Calculated properties

transition-state theory on rev-vdW-DF2//r2SCAN+rVV10 predicts that the reaction [C6H6N]* + Hf(OiPr)4 → OiPr* + [C6H6N]Hf(OiPr)3 (Hf(OiPr)4 = tetraisopropoxohafnium) at a full inhibitor layer of aniline (bound by aniline + OH* → C6H6N* + H2O; 4.2 per nm²) on non-crystalline HfO<sub>2</sub> with 6.7 surface OH groups per square nanometer (supercell area 1.19 nm², p<sub>gas</sub> = 10 Pa) (remark: not checked against measurements; one patch of a glass that a learned potential made; the separated products may be too high; with estimated vibrations) has a Arrhenius activation energy of desorption of the gaseous product (250 °C) of 0.85 eV and a log10 of the rate constant of desorption of the gaseous product in s⁻¹ (250 °C) of 12.1.